Relaxed structures from a DFT study of As on Si's site at the Si core of the basal 90° Shockley partial in SiC (P63mc)

They can include metastable forms and reference structures, such as a clean host or a free molecule. Learned potentials proposed many of the starting structures, and made any amorphous part.

The defect in the dipole's cell (AsC448Si447, charge +1), relaxed in r2SCAN:
896
Lattice="19.5527 -20.1928 -1.5565 17.7566 20.1928 1.5522 0 0 12.3107" pbc="T T T"
Si 8.974 -2.385 -0.185
C 8.89 -5.503 -0.063
C 17.579 -17.965 -0.014
Si 19.373 -17.341 -0.009
C 19.455 -15.449 -0.011
Si 15.941 -14.793 -0.011
Si 21.245 -14.823 -0.012
C 15.97 -12.904 -0.012
C 21.283 -12.921 -0.013
Si 14.207 -12.272 -0.012
Si 19.513 -12.287 -0.012
Si 24.853 -12.311 -0.02
C 14.204 -10.401 -0.013
C 19.52 -10.396 -0.012
C 24.865 -10.399 -0.014
Si 12.429 -9.787 -0.014
Si 17.742 -9.764 -0.011
Si 23.083 -9.757 -0.012
Si 28.433 -9.764 -0.016
C 12.411 -7.915 -0.019
C 17.72 -7.872 -0.01
C 23.075 -7.845 -0.009
C 28.442 -7.832 -0.009
Si 8.883 -7.351 -0.035
Si 14.171 -7.281 -0.012
Si 19.489 -7.241 -0.009
Si 24.856 -7.203 -0.008
Si 30.235 -7.21 -0.017
C 14.129 -5.405 -0.009
C 19.436 -5.351 -0.008
C 24.828 -5.288 -0.002
C 30.261 -5.289 -0.021
Si 10.644 -4.886 -0.019
Si 5.409 -4.812 -0.022
Si 15.873 -4.747 -0.006
Si 21.199 -4.708 -0.008
Si 32.083 -4.694 -0.012
Si 26.615 -4.628 0.034
C 10.653 -3.055 -0.009
C 5.491 -2.926 -0.019
C 15.773 -2.857 0.001
C 21.085 -2.812 -0.01
C 32.162 -2.784 -0.017
Si 13.988 -2.253 0.003
Si 3.791 -2.238 0.01
Si 19.263 -2.198 -0.005
Si 24.634 -2.123 0.015
Si 30.376 -2.12 -0.026
C 13.784 -0.366 0.027
C 19.055 -0.313 -0.002
C 36.011 -0.304 -0.006
C 26.561 -2.687 0.096
C 4.055 -0.345 0.071
Si 5.933 0.244 0.122
Si 11.99 0.229 0.071
Si 27.167 0.542 0.406
Si 9.406 0.205 1.201
C 8.072 -3.027 1.362
Si 25.068 0.534 1.411
C 8.968 2.096 1.413
C 20.232 -17.98 1.532
C 22.12 -15.466 1.529
C 16.807 -15.432 1.526
Si 23.921 -14.851 1.521
Si 18.586 -14.807 1.527
C 13.326 -12.882 1.528
C 18.623 -12.912 1.526
C 23.953 -12.939 1.521
Si 16.858 -12.279 1.526
Si 22.179 -12.296 1.525
C 11.549 -10.409 1.526
C 16.859 -10.397 1.526
C 22.19 -10.395 1.527
C 27.54 -10.409 1.522
Si 9.772 -9.805 1.523
Si 15.084 -9.774 1.526
Si 20.408 -9.762 1.528
Si 25.76 -9.757 1.525
C 9.765 -7.942 1.511
C 15.062 -7.892 1.525
C 20.39 -7.862 1.529
C 25.762 -7.833 1.53
Si 11.529 -7.323 1.525
Si 16.823 -7.256 1.529
Si 22.166 -7.228 1.53
Si 27.549 -7.193 1.535
C 6.257 -5.456 1.515
C 11.509 -5.463 1.529
C 16.772 -5.371 1.532
C 22.117 -5.332 1.532
C 27.557 -5.269 1.547
Si 8.03 -4.876 1.457
Si 13.241 -4.785 1.529
Si 18.525 -4.726 1.532
Si 23.889 -4.68 1.535
Si 29.384 -4.661 1.533
C 2.889 -2.871 1.541
C 13.167 -2.895 1.541
C 18.412 -2.833 1.534
C 23.774 -2.784 1.538
C 29.454 -2.76 1.533
Si 6.373 -2.358 1.526
Si 11.396 -2.31 1.526
Si 16.608 -2.216 1.541
Si 21.934 -2.177 1.534
Si 33.12 -2.177 1.528
C 21.691 -0.294 1.531
C 33.36 -0.282 1.501
Si 19.889 0.328 1.541
Si 35.167 0.337 1.524
Si 29.926 0.397 1.533
C 14.382 2.178 1.55
C 19.724 2.22 1.542
Si 5.183 2.797 1.544
Si 10.752 2.757 1.515
Si 16.152 2.822 1.546
Si 21.465 2.866 1.541
Si 31.861 2.897 1.546
C 5.249 4.698 1.535
C 10.688 4.66 1.53
C 16.068 4.713 1.542
C 21.396 4.749 1.545
C 31.921 4.78 1.543
Si 7.057 5.307 1.508
Si 12.469 5.316 1.539
Si 17.837 5.356 1.543
Si 28.426 5.462 1.549
C 7.077 7.23 1.526
C 12.444 7.227 1.54
C 17.798 7.251 1.543
C 23.119 7.283 1.547
C 28.426 7.323 1.542
Si 10.655 7.853 1.537
Si 16.013 7.869 1.543
Si 21.34 7.888 1.544
Si 26.651 7.92 1.548
C 10.658 9.772 1.541
C 16.007 9.765 1.543
C 21.329 9.765 1.542
C 26.644 9.778 1.538
Si 14.23 10.401 1.543
Si 19.558 10.396 1.543
Si 24.867 10.385 1.54
C 14.252 12.309 1.546
C 19.572 12.287 1.544
C 24.866 12.251 1.535
Si 16.042 12.928 1.546
Si 21.348 12.899 1.542
C 16.097 14.824 1.549
C 21.39 14.781 1.543
Si 17.894 15.449 1.549
Si 27.661 -2.099 1.613
C 11.155 -0.42 1.592
C 1.345 -0.317 1.55
C 16.391 -0.331 1.558
Si 3.154 0.303 1.567
Si 14.569 0.285 1.583
C 3.354 2.194 1.55
C 30.084 2.288 1.558
C 24.91 2.385 1.552
Si 26.659 2.996 1.607
C 26.665 4.847 1.573
Si 23.144 5.406 1.552
C 18.005 17.346 1.555
Si 16.259 17.993 1.552
C 28.159 -0.242 1.748
C 6.745 -0.522 1.758
C 8.277 -0.526 2.471
Si 8.808 -2.357 2.905
Si 8.882 -7.338 3.045
C 8.878 -5.479 3.019
Si 10.618 -4.83 3.049
Si 24.68 -2.124 3.046
C 24.408 -0.24 3.002
C 30.822 -0.25 3.014
Si 7.942 2.719 2.971
C 7.954 4.642 3.026
C 17.576 -17.964 3.065
Si 19.37 -17.34 3.069
C 19.453 -15.448 3.066
Si 15.952 -14.779 3.066
Si 21.243 -14.822 3.066
C 15.977 -12.896 3.067
C 21.282 -12.92 3.064
Si 14.21 -12.274 3.067
Si 19.512 -12.287 3.066
Si 24.855 -12.313 3.058
C 14.206 -10.403 3.066
C 19.52 -10.396 3.067
C 24.867 -10.4 3.064
Si 12.432 -9.792 3.064
Si 17.742 -9.766 3.067
Si 23.084 -9.758 3.066
Si 28.433 -9.763 3.064
C 12.418 -7.925 3.059
C 17.719 -7.874 3.068
C 23.076 -7.846 3.068
C 28.442 -7.832 3.074
Si 14.173 -7.282 3.063
Si 19.488 -7.242 3.068
Si 24.858 -7.203 3.069
Si 30.235 -7.21 3.075
C 14.133 -5.406 3.064
C 19.434 -5.352 3.071
C 24.831 -5.29 3.07
C 30.263 -5.29 3.084
Si 5.41 -4.817 3.065
Si 15.873 -4.746 3.071
Si 21.197 -4.71 3.071
Si 32.09 -4.7 3.074
Si 26.62 -4.626 3.076
C 5.496 -2.94 3.072
C 10.575 -2.936 3.056
C 15.77 -2.853 3.078
C 21.079 -2.817 3.072
C 32.183 -2.803 3.078
C 26.571 -2.69 3.08
Si 3.786 -2.248 3.08
Si 13.978 -2.247 3.085
Si 19.26 -2.2 3.075
Si 30.416 -2.115 3.07
C 13.699 -0.365 3.14
C 3.973 -0.35 3.11
C 19.046 -0.315 3.073
C 36.001 -0.302 3.074
Si 5.767 0.241 3.146
Si 0.507 0.321 3.093
Si 17.244 0.311 3.086
Si 22.547 0.36 3.051
Si 32.567 0.362 3.053
C 6.069 2.132 3.067
C 11.662 2.121 3.086
C 17.07 2.204 3.082
C 22.353 2.246 3.082
C 32.711 2.255 3.076
C 27.528 2.376 3.148
Si 2.489 2.831 3.092
Si 13.452 2.783 3.089
Si 18.823 2.844 3.079
Si 24.066 2.932 3.102
Si 34.489 2.872 3.076
Si 29.278 3.003 3.093
C 13.377 4.681 3.08
C 18.741 4.73 3.081
C 24.03 4.801 3.101
C 29.3 4.852 3.082
Si 9.759 5.279 3.064
Si 15.156 5.335 3.082
Si 20.499 5.375 3.083
Si 25.78 5.449 3.107
Si 31.072 5.44 3.082
C 9.758 7.208 3.075
C 15.122 7.239 3.082
C 20.463 7.262 3.082
C 25.77 7.312 3.09
Si 7.978 7.862 3.069
Si 13.333 7.859 3.081
Si 18.683 7.878 3.082
Si 23.993 7.906 3.086
Si 29.311 7.922 3.082
C 13.332 9.767 3.083
C 18.673 9.765 3.082
C 23.983 9.77 3.08
Si 11.554 10.417 3.081
Si 16.899 10.398 3.082
Si 22.211 10.392 3.081
C 11.569 12.343 3.085
C 16.92 12.297 3.084
C 22.217 12.271 3.08
Si 13.368 12.948 3.084
Si 18.701 12.918 3.084
Si 23.99 12.87 3.073
C 18.754 14.808 3.086
C 13.412 14.851 3.085
Si 20.54 15.427 3.084
Si 15.224 15.465 3.087
C 15.329 17.365 3.088
Si 18.913 17.979 3.094
Si 11.82 0.22 3.187
Si 27.877 0.565 3.449
Si 8.34 0.214 4.293
C 8.058 -3.006 4.495
Si 29.974 0.541 4.47
C 8.796 2.082 4.502
C 20.231 -17.978 4.607
Si 22.039 -17.359 4.61
C 22.119 -15.464 4.603
C 16.805 -15.434 4.605
Si 18.586 -14.808 4.606
Si 23.92 -14.849 4.596
C 13.323 -12.888 4.606
C 18.623 -12.913 4.605
C 23.953 -12.938 4.597
Si 16.858 -12.279 4.606
Si 22.178 -12.296 4.602
C 11.55 -10.409 4.603
C 16.859 -10.397 4.606
C 22.19 -10.394 4.604
C 27.539 -10.41 4.599
Si 9.773 -9.806 4.598
Si 15.085 -9.772 4.604
Si 20.409 -9.761 4.605
Si 25.76 -9.756 4.603
C 9.766 -7.944 4.584
C 15.062 -7.89 4.604
C 20.392 -7.86 4.607
C 25.761 -7.831 4.608
Si 11.528 -7.321 4.589
Si 16.823 -7.255 4.606
Si 22.169 -7.225 4.607
Si 27.544 -7.184 4.613
C 6.258 -5.462 4.597
C 11.507 -5.457 4.582
C 16.771 -5.371 4.609
C 22.125 -5.326 4.609
C 27.535 -5.246 4.625
Si 8.021 -4.867 4.556
Si 13.247 -4.797 4.603
Si 18.524 -4.726 4.61
Si 23.901 -4.672 4.607
Si 29.339 -4.611 4.608
C 2.892 -2.865 4.621
C 13.181 -2.917 4.613
C 18.41 -2.834 4.613
C 23.809 -2.767 4.6
C 29.337 -2.631 4.604
Si 11.415 -2.363 4.626
Si 6.377 -2.298 4.608
Si 16.609 -2.217 4.617
Si 21.946 -2.175 4.603
Si 33.132 -2.177 4.608
C 1.359 -0.317 4.641
C 16.405 -0.331 4.624
C 21.693 -0.294 4.581
C 33.364 -0.283 4.605
Si 14.594 0.287 4.64
Si 19.889 0.328 4.603
Si 35.164 0.338 4.616
Si 25.112 0.387 4.599
C 3.368 2.189 4.634
C 14.398 2.181 4.623
C 19.719 2.22 4.617
C 24.958 2.285 4.632
C 30.143 2.39 4.62
Si 10.683 2.685 4.598
Si 5.203 2.782 4.627
Si 16.16 2.825 4.621
Si 21.459 2.866 4.617
Si 31.895 2.94 4.616
C 10.655 4.62 4.61
C 5.256 4.687 4.615
C 16.072 4.714 4.62
C 21.393 4.75 4.621
C 26.663 4.835 4.649
C 31.941 4.809 4.618
Si 7.064 5.294 4.588
Si 12.452 5.295 4.616
Si 17.839 5.357 4.62
Si 23.138 5.418 4.627
Si 28.426 5.452 4.63
C 7.08 7.222 4.604
C 12.436 7.216 4.618
C 17.8 7.251 4.62
C 23.115 7.291 4.624
C 28.426 7.317 4.623
Si 10.653 7.853 4.614
Si 16.014 7.87 4.62
Si 21.338 7.891 4.622
Si 26.651 7.918 4.626
C 10.658 9.772 4.618
C 16.008 9.765 4.621
C 21.328 9.767 4.62
C 26.644 9.775 4.616
Si 14.231 10.403 4.62
Si 19.557 10.397 4.621
Si 24.868 10.387 4.617
C 14.252 12.311 4.622
C 19.572 12.286 4.622
C 24.867 12.255 4.612
Si 16.042 12.929 4.623
Si 21.347 12.898 4.62
C 16.096 14.824 4.625
C 21.389 14.779 4.621
Si 17.894 15.45 4.626
C 18.004 17.349 4.632
Si 16.256 17.993 4.629
Si 27.382 -2.071 4.672
C 6.594 -0.402 4.687
Si 3.181 0.298 4.667
Si 26.665 2.978 4.671
C 11.025 -0.534 4.836
C 26.891 -0.236 4.797
C 9.483 -0.554 5.512
Si 8.974 -2.385 5.97
C 17.579 -17.965 6.141
Si 19.373 -17.341 6.146
C 19.455 -15.449 6.145
Si 15.943 -14.792 6.143
Si 21.245 -14.823 6.144
C 15.97 -12.904 6.144
C 21.283 -12.921 6.142
Si 14.208 -12.27 6.142
Si 19.513 -12.287 6.143
Si 24.853 -12.311 6.135
C 14.204 -10.4 6.142
C 19.52 -10.395 6.144
C 24.865 -10.399 6.141
Si 12.429 -9.787 6.141
Si 17.742 -9.764 6.144
Si 23.083 -9.757 6.143
Si 28.433 -9.764 6.139
C 12.411 -7.915 6.136
C 17.72 -7.872 6.145
C 23.075 -7.845 6.146
C 28.442 -7.832 6.146
Si 8.883 -7.351 6.12
Si 14.171 -7.281 6.143
Si 19.489 -7.241 6.146
Si 24.857 -7.202 6.147
Si 30.236 -7.21 6.138
C 8.89 -5.503 6.092
C 14.129 -5.405 6.146
C 19.436 -5.351 6.148
C 30.262 -5.29 6.134
Si 10.644 -4.886 6.136
Si 5.409 -4.812 6.134
Si 15.873 -4.747 6.149
Si 21.199 -4.708 6.147
Si 32.084 -4.694 6.143
C 10.653 -3.055 6.146
C 5.491 -2.926 6.136
C 21.085 -2.811 6.145
C 32.164 -2.786 6.138
Si 30.38 -2.116 6.122
C 24.235 -0.261 6.106
C 36.01 -0.304 6.15
C 30.648 -0.22 6.072
Si 22.486 0.351 6.13
Si 32.507 0.372 6.12
C 11.689 2.122 6.141
Si 7.953 2.723 6.09
C 7.958 4.645 6.125
Si 9.759 5.282 6.144
Si 7.978 7.861 6.146
C 24.829 -5.287 6.152
Si 26.617 -4.627 6.184
C 15.773 -2.857 6.156
C 26.564 -2.688 6.245
Si 13.988 -2.253 6.158
Si 3.791 -2.238 6.166
Si 19.263 -2.198 6.15
Si 24.638 -2.119 6.168
C 13.784 -0.366 6.183
C 4.055 -0.345 6.226
C 19.055 -0.313 6.153
Si 11.99 0.229 6.226
Si 0.502 0.323 6.167
Si 17.239 0.311 6.166
C 6.099 2.141 6.183
C 17.068 2.204 6.163
C 22.345 2.245 6.152
C 32.7 2.256 6.153
C 27.516 2.357 6.223
Si 13.464 2.795 6.153
Si 18.823 2.841 6.159
Si 24.06 2.935 6.153
Si 34.486 2.87 6.156
Si 29.27 2.954 6.168
C 13.382 4.688 6.155
C 18.741 4.729 6.16
C 24.028 4.802 6.159
C 29.294 4.822 6.168
Si 15.159 5.338 6.157
Si 20.499 5.374 6.161
Si 25.779 5.447 6.178
Si 31.066 5.43 6.158
C 9.759 7.211 6.152
C 15.124 7.24 6.158
C 20.463 7.262 6.161
C 25.77 7.31 6.167
Si 13.334 7.858 6.156
Si 18.682 7.878 6.16
Si 23.992 7.906 6.163
Si 29.311 7.924 6.158
C 13.334 9.765 6.158
C 18.673 9.765 6.16
C 23.984 9.77 6.157
Si 11.556 10.412 6.158
Si 16.899 10.398 6.16
Si 22.211 10.391 6.158
C 11.575 12.331 6.162
C 16.919 12.298 6.162
C 22.217 12.27 6.158
Si 13.371 12.945 6.163
Si 18.701 12.918 6.161
Si 23.991 12.867 6.152
C 13.419 14.847 6.167
C 18.754 14.809 6.164
Si 20.541 15.43 6.163
Si 15.228 15.464 6.165
C 15.336 17.363 6.169
Si 18.915 17.98 6.174
Si 5.933 0.244 6.278
Si 27.158 0.546 6.505
Si 9.406 0.205 7.356
C 8.072 -3.027 7.517
Si 8.03 -4.876 7.612
Si 25.074 0.533 7.562
C 8.968 2.096 7.568
C 20.232 -17.98 7.688
C 22.12 -15.466 7.684
C 16.806 -15.432 7.682
Si 23.921 -14.851 7.677
Si 18.587 -14.807 7.682
C 13.327 -12.879 7.683
C 18.623 -12.912 7.682
C 23.953 -12.939 7.676
Si 16.857 -12.279 7.682
Si 22.179 -12.296 7.68
C 11.549 -10.409 7.681
C 16.859 -10.397 7.682
C 22.19 -10.394 7.682
C 27.54 -10.409 7.678
Si 9.772 -9.804 7.679
Si 15.085 -9.774 7.682
Si 20.408 -9.762 7.683
Si 25.76 -9.757 7.68
C 9.765 -7.941 7.666
C 15.063 -7.892 7.681
C 20.391 -7.862 7.685
C 25.762 -7.833 7.685
Si 11.529 -7.323 7.681
Si 16.823 -7.255 7.684
Si 22.166 -7.227 7.685
Si 27.549 -7.193 7.689
C 6.257 -5.455 7.671
C 11.509 -5.463 7.684
C 16.772 -5.371 7.687
C 22.118 -5.331 7.687
C 27.557 -5.269 7.701
Si 13.241 -4.785 7.684
Si 18.525 -4.726 7.687
Si 23.89 -4.679 7.689
Si 29.386 -4.665 7.686
C 2.889 -2.871 7.696
C 13.167 -2.895 7.697
C 18.412 -2.833 7.69
C 23.775 -2.782 7.692
C 29.456 -2.762 7.686
Si 6.373 -2.357 7.681
Si 11.396 -2.31 7.681
Si 16.608 -2.216 7.697
Si 21.934 -2.177 7.689
Si 33.12 -2.178 7.68
C 11.155 -0.42 7.747
C 1.345 -0.317 7.706
C 16.391 -0.331 7.714
C 21.693 -0.293 7.686
C 33.357 -0.283 7.655
Si 3.154 0.303 7.723
Si 14.569 0.285 7.738
Si 19.89 0.328 7.696
Si 35.166 0.336 7.679
Si 29.955 0.403 7.659
C 3.353 2.194 7.706
C 14.382 2.178 7.705
C 19.724 2.22 7.697
C 30.085 2.291 7.71
C 24.91 2.384 7.707
Si 5.183 2.797 7.699
Si 10.752 2.757 7.67
Si 16.152 2.822 7.701
Si 21.465 2.866 7.695
Si 31.867 2.9 7.695
Si 26.65 3.001 7.737
C 5.249 4.698 7.69
C 10.688 4.66 7.686
C 16.068 4.713 7.698
C 21.396 4.749 7.7
C 26.667 4.849 7.731
C 31.922 4.782 7.697
Si 7.057 5.307 7.663
Si 12.469 5.316 7.694
Si 17.837 5.356 7.698
Si 23.144 5.406 7.706
Si 28.427 5.466 7.699
C 7.077 7.23 7.682
C 12.444 7.227 7.696
C 17.798 7.251 7.698
C 23.119 7.283 7.702
C 28.426 7.325 7.697
Si 10.655 7.853 7.693
Si 16.013 7.869 7.698
Si 21.34 7.889 7.699
Si 26.65 7.92 7.703
C 10.658 9.772 7.697
C 16.007 9.765 7.699
C 21.329 9.765 7.698
C 26.644 9.778 7.693
Si 14.23 10.401 7.699
Si 19.558 10.396 7.698
Si 24.867 10.385 7.695
C 14.252 12.308 7.702
C 19.572 12.287 7.699
C 24.866 12.251 7.69
Si 16.042 12.928 7.701
Si 21.348 12.899 7.697
C 16.097 14.823 7.704
C 21.39 14.781 7.698
Si 17.894 15.449 7.704
C 18.005 17.346 7.71
Si 16.259 17.993 7.707
Si 27.657 -2.124 7.753
C 28.178 -0.252 7.849
C 6.745 -0.522 7.913
C 8.277 -0.526 8.626
Si 8.808 -2.357 9.06
Si 7.942 2.719 9.127
C 17.575 -17.964 9.221
Si 19.37 -17.34 9.224
C 19.452 -15.448 9.222
Si 15.952 -14.78 9.222
Si 21.243 -14.822 9.221
C 15.976 -12.897 9.222
C 21.282 -12.92 9.22
Si 14.21 -12.273 9.224
Si 19.511 -12.287 9.221
Si 24.855 -12.313 9.213
C 14.206 -10.403 9.222
C 19.52 -10.396 9.222
C 24.867 -10.399 9.219
Si 12.432 -9.792 9.22
Si 17.741 -9.766 9.222
Si 23.084 -9.758 9.221
Si 28.433 -9.763 9.22
C 12.418 -7.925 9.214
C 17.719 -7.874 9.223
C 23.076 -7.845 9.223
C 28.442 -7.832 9.229
Si 8.882 -7.338 9.2
Si 14.173 -7.282 9.218
Si 19.488 -7.242 9.224
Si 24.858 -7.203 9.224
Si 30.236 -7.211 9.23
C 8.879 -5.479 9.175
C 14.133 -5.406 9.219
C 19.434 -5.352 9.226
C 24.832 -5.289 9.225
C 30.263 -5.29 9.239
Si 5.41 -4.817 9.22
Si 10.618 -4.83 9.204
Si 15.873 -4.746 9.226
Si 21.197 -4.71 9.226
Si 32.09 -4.702 9.229
Si 26.62 -4.631 9.23
C 5.496 -2.94 9.228
C 10.575 -2.936 9.211
C 15.77 -2.853 9.233
C 21.079 -2.817 9.226
C 32.181 -2.802 9.233
C 26.574 -2.688 9.234
Si 3.786 -2.248 9.235
Si 13.978 -2.247 9.241
Si 19.26 -2.2 9.23
Si 24.677 -2.124 9.201
Si 30.414 -2.125 9.224
C 19.046 -0.315 9.228
C 36.001 -0.302 9.23
C 24.413 -0.239 9.159
C 30.808 -0.247 9.173
Si 0.507 0.321 9.248
Si 17.244 0.311 9.241
Si 22.546 0.36 9.205
Si 32.574 0.362 9.205
C 6.069 2.132 9.222
C 11.662 2.121 9.241
C 17.07 2.204 9.237
C 22.354 2.246 9.237
C 32.71 2.255 9.231
Si 2.489 2.831 9.248
Si 13.452 2.783 9.245
Si 18.823 2.844 9.234
Si 34.491 2.873 9.231
Si 29.302 3.027 9.239
C 7.954 4.642 9.181
C 13.377 4.681 9.236
C 18.741 4.73 9.236
C 29.303 4.862 9.238
Si 9.759 5.279 9.22
Si 15.156 5.335 9.237
Si 20.498 5.375 9.238
Si 31.077 5.446 9.235
C 9.758 7.208 9.23
C 15.122 7.239 9.237
C 20.463 7.262 9.238
C 25.77 7.313 9.246
Si 7.978 7.862 9.224
Si 13.333 7.859 9.237
Si 18.682 7.879 9.237
Si 23.992 7.907 9.241
Si 29.311 7.924 9.237
C 13.332 9.767 9.238
C 18.673 9.765 9.237
C 23.983 9.771 9.235
Si 11.554 10.416 9.236
Si 16.899 10.398 9.238
Si 22.211 10.392 9.236
C 11.569 12.343 9.24
C 16.919 12.297 9.239
C 22.217 12.271 9.235
Si 13.368 12.948 9.239
Si 18.701 12.918 9.239
Si 23.99 12.87 9.229
C 18.754 14.808 9.242
C 13.412 14.851 9.24
Si 20.54 15.427 9.239
Si 15.225 15.465 9.242
C 15.328 17.365 9.244
Si 18.913 17.979 9.25
C 13.699 -0.365 9.295
C 3.973 -0.35 9.265
Si 5.767 0.241 9.301
Si 11.82 0.22 9.342
C 27.534 2.421 9.308
Si 24.066 2.933 9.255
C 24.031 4.801 9.256
Si 25.779 5.451 9.262
As 27.903 0.562 9.61
Si 8.34 0.214 10.448
Si 30.051 0.552 10.644
C 9.766 -7.944 10.739
Si 11.528 -7.321 10.744
C 11.507 -5.457 10.737
Si 8.021 -4.867 10.711
C 8.058 -3.006 10.651
C 21.693 -0.294 10.736
C 8.796 2.082 10.658
Si 7.064 5.294 10.743
C 20.231 -17.978 10.762
Si 22.039 -17.359 10.765
C 22.119 -15.464 10.758
C 16.804 -15.434 10.761
Si 18.586 -14.808 10.762
Si 23.92 -14.849 10.752
C 13.322 -12.889 10.762
C 18.622 -12.913 10.761
C 23.953 -12.938 10.752
Si 16.857 -12.279 10.762
Si 22.179 -12.296 10.757
C 11.55 -10.409 10.758
C 16.859 -10.397 10.762
C 22.19 -10.394 10.76
C 27.539 -10.41 10.755
Si 9.773 -9.805 10.754
Si 15.084 -9.772 10.76
Si 20.409 -9.761 10.761
Si 25.76 -9.757 10.758
C 15.062 -7.89 10.759
C 20.392 -7.86 10.762
C 25.76 -7.831 10.763
Si 16.823 -7.255 10.762
Si 22.169 -7.225 10.762
Si 27.543 -7.185 10.769
C 6.258 -5.462 10.752
C 16.771 -5.371 10.764
C 22.125 -5.326 10.764
C 27.533 -5.245 10.781
Si 13.247 -4.797 10.759
Si 18.524 -4.726 10.765
Si 23.901 -4.673 10.763
Si 29.34 -4.617 10.764
C 2.892 -2.865 10.776
C 13.181 -2.917 10.768
C 18.41 -2.834 10.769
C 23.809 -2.768 10.755
C 29.336 -2.633 10.761
Si 11.415 -2.363 10.781
Si 6.377 -2.298 10.764
Si 16.609 -2.217 10.772
Si 21.945 -2.175 10.759
Si 33.13 -2.178 10.765
Si 27.384 -2.103 10.836
C 6.594 -0.402 10.843
C 1.36 -0.317 10.796
C 16.405 -0.331 10.779
C 33.36 -0.282 10.761
Si 3.182 0.298 10.822
Si 14.594 0.287 10.796
Si 19.888 0.328 10.758
Si 35.165 0.338 10.772
Si 25.094 0.39 10.762
C 3.368 2.189 10.789
C 14.398 2.181 10.778
C 19.72 2.22 10.772
C 24.959 2.284 10.788
C 30.135 2.386 10.773
Si 10.683 2.685 10.754
Si 5.203 2.782 10.783
Si 16.16 2.825 10.776
Si 21.459 2.866 10.773
Si 31.9 2.942 10.772
C 10.655 4.62 10.765
C 5.256 4.688 10.77
C 16.072 4.714 10.775
C 21.393 4.75 10.776
C 26.663 4.839 10.805
C 31.938 4.808 10.774
Si 12.452 5.295 10.771
Si 17.839 5.357 10.775
Si 23.137 5.419 10.783
Si 28.427 5.456 10.789
C 7.08 7.222 10.759
C 12.436 7.216 10.773
C 17.8 7.251 10.776
C 23.115 7.291 10.779
C 28.426 7.318 10.778
Si 10.653 7.853 10.77
Si 16.014 7.87 10.775
Si 21.338 7.892 10.777
Si 26.651 7.919 10.782
C 10.658 9.773 10.774
C 16.008 9.765 10.776
C 21.328 9.767 10.775
C 26.644 9.776 10.771
Si 14.231 10.403 10.776
Si 19.557 10.397 10.776
Si 24.868 10.387 10.772
C 14.252 12.311 10.778
C 19.572 12.286 10.777
C 24.867 12.256 10.767
Si 16.042 12.929 10.778
Si 21.347 12.898 10.775
C 16.096 14.825 10.78
C 21.389 14.779 10.776
Si 17.894 15.45 10.781
C 18.004 17.349 10.787
Si 16.255 17.993 10.784
Si 26.656 2.991 10.851
C 11.025 -0.534 10.991
C 26.876 -0.258 10.99
C 9.483 -0.554 11.668
C 30.633 -0.22 12.237
Si 7.953 2.723 12.245
C 24.232 -0.264 12.264
Si 0.502 0.323 12.322
Si 17.239 0.311 12.321
Si 22.482 0.35 12.287
Si 32.513 0.375 12.283
C 6.099 2.141 12.338
C 11.689 2.122 12.297
C 17.067 2.204 12.318
C 22.345 2.245 12.307
C 32.698 2.258 12.31
Si 13.464 2.795 12.308
Si 18.823 2.841 12.314
Si 24.06 2.937 12.314
Si 34.487 2.87 12.313
Si 29.267 2.952 12.339
C 7.958 4.645 12.281
C 13.382 4.688 12.311
C 18.741 4.729 12.315
C 24.028 4.803 12.314
C 29.293 4.819 12.323
Si 9.759 5.282 12.299
Si 15.159 5.338 12.312
Si 20.499 5.374 12.316
Si 25.779 5.449 12.339
Si 31.065 5.429 12.317
C 9.759 7.211 12.307
C 15.124 7.24 12.313
C 20.463 7.262 12.316
C 25.769 7.312 12.323
Si 7.978 7.861 12.302
Si 13.334 7.858 12.311
Si 18.682 7.878 12.315
Si 23.992 7.906 12.318
Si 29.311 7.925 12.315
C 13.334 9.765 12.313
C 18.672 9.765 12.315
C 23.984 9.771 12.312
Si 11.556 10.412 12.314
Si 16.899 10.398 12.315
Si 22.211 10.391 12.314
C 11.575 12.331 12.318
C 16.919 12.298 12.317
C 22.217 12.27 12.313
Si 13.371 12.946 12.319
Si 18.701 12.918 12.316
Si 23.991 12.867 12.308
C 13.418 14.848 12.322
C 18.754 14.809 12.319
Si 20.541 15.43 12.318
Si 15.228 15.464 12.321
C 15.335 17.364 12.324
Si 18.915 17.98 12.33
C 27.515 2.35 12.382
